DFT results

Calculations on RbFeRuCl6 (C2) with r²SCAN+U+rVV10 yield a minimum Ru–Cl interatomic distance of 2.35 angstrom, a minimum Fe–Cl interatomic distance of 2.46 angstrom and a minimum Rb–Cl interatomic distance of 3.23 angstrom.